First-principles data

Calculations on the cesium strontium yttrium arsenide CsSr4YAs4 in Cm (no spin) with DFT-r2SCAN yield a formation energy of -1.21 eV/atom. With r2SCAN+rVV10, we obtain for the (312) surface of cadmium indium lead arsenide CdIn2PbAs4 in I-42m an E_surf of 0.74 J/m².